Computed values

[PET-OMat-S (machine-learned potential)] Ba2Na2Te2Se (space group No. 12): bulk modulus = 22 GPa
[PET-OMat-S (machine-learned potential)] ordered Ag2HfSe2.5S0.5 (space group No. 6): bulk modulus = 31 GPa
[SevenNet-l3i5 (machine-learned potential)] magnesium zinc oxide (Mg2ZnO3) (space group No. 164): bulk modulus = 150 GPa
[HSE06 hybrid DFT] sodium silver gold telluride (Na2AgAuTe2) (space group No. 187): bulk modulus = 31 GPa
[r2SCAN meta-GGA] intermetallic Au3Ag6In2 (space group No. 12): bulk modulus = 107 GPa
[GGA-PBEsol] intermetallic SrPdIn (space group No. 189): bulk modulus = 61 GPa
[SevenNet-l3i5 (machine-learned potential)] Ca2Au3Ga (space group R-3m), on the lattice of Ca2Pd3Ga: bulk modulus = 107 GPa
[r2SCAN meta-GGA] yttrium palladium zinc silicide (Y2Pd3ZnSi4) (space group No. 115): bulk modulus = 133 GPa
[MACE-MPA-0 (machine-learned potential)] ZrIr3Ge2Si2 (space group No. 6): bulk modulus = 135 GPa
[SevenNet-l3i5 (machine-learned potential)] AgSbTe (space group No. 62): bulk modulus = 29 GPa
[SevenNet-0 (machine-learned potential)] rubidium scandium telluride (RbScTe2) (space group No. 194): bulk modulus = 25 GPa
[r2SCAN meta-GGA] MgCd5S3Te3 (space group No. 156): bulk modulus = 47 GPa